Al3AuMg2 (P63/mmc) | DFT (r2SCAN) | density: 5.11 g/cm³ | energy above competing phases: 10 meV/atom | cohesive energy: 3.20 eV/atom | states at Fermi level: 0.25 per eV per atom
CaPb2F6 (P-62m) | DFT (r2SCAN) | electronic permittivity: 3.31 | lowest optical vibration: 27 cm⁻¹ | top vibration frequency: 400 cm⁻¹